First-principles data

[r2SCAN] Br-doped Cu Σ5 (310)[001] symmetric tilt grain boundary (fcc), area per solute atom of 0.81 nm² (remark: not checked against measurements): free surface segregation energy E_seg (bulk Cu substitutional reference, as-cleaved solute site, exothermic negative) = -4.44 eV
[r2SCAN] titanium segregated at the Cu(111)∥Mo(110) coincidence interface, 1 solute per 1.11 nm², 10:8 surface unit cell match, twist angle 5.3°, Mo strain 0.3% and -1.7% (remark: not checked against measurements; an idealized interface, with no sites tried inside the Mo; the conductor would break within itself first): ΔE_seg^s, bulk Cu substitutional site → Cu fracture surface (negative if segregation is favored) = -0.09 eV
[r2SCAN+rVV10] interfacial Ru in a coherent heterostructure of Cu(111) and two h-BN layers, 0.66 nm² of interface per solute atom, surface cell ratio 1:1, relative rotation 0°, residual BN strain 0.7% / 0.7% (remark: not checked against measurements; an idealized interface, with no sites tried inside the BN): ΔE_seg^s, bulk Cu substitutional site → Cu fracture surface (negative if segregation is favored) = 0.16 eV